{"compound": "bare Au(111)", "system": "ordered monolayer of the carboxylic acid C12H24O3 (R-COOH → RCOO* + ½ H2, R = 11-hydroxyundecyl), 3.92 molecules per nm², 2 per cell", "method": "r²SCAN+rVV10 on rev-vdW-DF2 geometries", "remark": "not checked against measurements; without the herringbone reconstruction", "average reaction energy per adsorbate (uncoated surface and gas as reference, negative = favourable) [eV]": -0.86, "bare-surface work function Φ0 [eV]": 5.30}
{"compound": "rutile SnO2, clean (110) surface", "system": "ordered monolayer of the phosphonic acid C12H11O3P (R-PO(OH)2 → RPO3H* + H*, R = biphenyl-4-yl, H* on a surface anion), grafting density 4.66 molecules/nm², 2 per simulation cell", "method": "BEEF-vdW on rev-vdW-DF2 geometries", "remark": "not checked against measurements; sensitive to the slab's thickness; not every molecule is bonded to the surface; protons moved, so the layer isn't quite the equation's product", "average reaction energy per adsorbate (uncoated surface and gas as reference, negative = favourable) [eV]": -2.35}
{"compound": "bare Ir(111)", "system": "ordered monolayer of C6H6O (R-OH → RO* + ½ H2, R = phenyl), 3.93 molecules per nm², 2 per cell", "method": "r²SCAN+rVV10 on rev-vdW-DF2 geometries", "remark": "not checked against measurements; a thicker slab probably binds a little more strongly; a ring has leant over, and binds through its carbons", "average reaction energy per adsorbate (uncoated surface and gas as reference, negative = favourable) [eV]": -1.13}
{"compound": "bare Cu(100)", "system": "ordered monolayer of the alcohol C18H38O (R-OH → RO* + ½ H2, R = octadecyl), 3.94 molecules per nm², 1 per cell", "method": "optB88-vdW on rev-vdW-DF2 geometries", "remark": "not checked against measurements", "average reaction energy per adsorbate (uncoated surface and gas as reference, negative = favourable) [eV]": -2.54}